Simulation summary

1. TiCr5 (space group No. 12): r2SCAN lowest q = 0 optical phonon frequency ν_opt (minus sign if imaginary) 211.4 1/cm
2. InNiF6 (space group R-3), +3% uniaxial strain along [0001]: PET-OMat-S (machine-learned potential) (remark: without LO-TO splitting) highest Γ-point phonon frequency 603 1/cm
3. Hf3Se3S2Te (space group No. 1): HSE06+D3 V/N 26 Å³/atom
4. Nb7Ta (space group No. 139): r2SCAN mean density of states in a window of roughly ±0.2 eV centred on E_F 1.445 states/eV per atom
5. beta-BaZrF6: SevenNet-l3i5+D3(BJ) (machine-learned potential) (remark: without LO-TO splitting) highest Γ-point phonon frequency 547 1/cm
6. Mg4CdS5 (space group R3m): r2SCAN lowest q = 0 optical phonon frequency ν_opt (minus sign if imaginary) 39.26 1/cm, average lattice thermal conductivity at 300 K 13.56 W/(m K), κ_ph(300 K) perpendicular to the c axis 18.11 W/(m K), average lattice thermal conductivity of the isotopically pure crystal at 300 K 14.22 W/(m K)
7. ZnHgPb2O6 (space group R3): r2SCAN lowest q = 0 optical phonon frequency ν_opt (minus sign if imaginary) 53.72 1/cm
8. Ta3In (space group No. 123): HISS calculated band gap E_g 0.0 eV
9. Ti2Rh (space group No. 139), -2.4% biaxial strain parallel to (001): r2SCAN V/N 15 Å³/atom
10. Ca3ZnO4 (space group No. 65), ε_[001] = -0.8%, uniaxial: LDA V/N 12 Å³/atom
11. MgB2Se4 (space group I4/m): r2SCAN V/N 21 Å³/atom
12. SiSn (space group No. 166), +1% uniaxial deformation along [0001], cell otherwise fixed: LAK mean density of states in a window of roughly ±0.2 eV centred on E_F 0.162 states/eV per atom, avg. Fermi velocity v_F 4.480 10⁵ m/s